Calculations on the reaction Se-Se + HBr → Se-Br + H-Se of one molecule with one Se-Se bond in GeSe2 in the amorphous state (at one 2.34 Å bond picked as typical, with the attacked Se bonded to 1 Se and 1 Ge, and the leaving Se to 1 Se and 1 Ge at an angle of 102° to the bond, at the transition state) with r2SCAN+rVV10 (remark: a learned potential made the glass; the highest of 2 saddles; the attacked bond doesn't fully break) yield an imaginary vibrational frequency with the remaining glass atoms frozen of 646 1/cm, a Se(attacked)–Se(leaving) distance of 2.36 angstrom, a d(Se–Br) between the attacked atom and the Br from the molecule of 3.74 angstrom, an interatomic distance between the reacting molecule's Br and the migrating H of 2.31 angstrom and a distance between the leaving-group selenium and the transferring hydrogen of 1.51 angstrom.